DFT results

Task: estimate the r2SCAN result for ZrLi₂Cl₆ [P3̄1m, #162].
Answer: bulk modulus 31 GPa

Task: estimate the r²SCAN+rVV10 result for the (10-11) surface of TmAgTe2 [P-3m1] (remark: may be polar).
Answer: surface energy 0.63 J/m2

Q: What does r2SCAN give for CaHo6Se8 [Fm-3m]?
A: The volume is 24.7 Å³/atom.

Task: estimate the r²SCAN+rVV10 result for NbS₂BrCl [P1̄, #2].
Answer: density 3.91 g/cm³, energy above competing phases 1 meV/atom and cohesive energy 4.29 eV/atom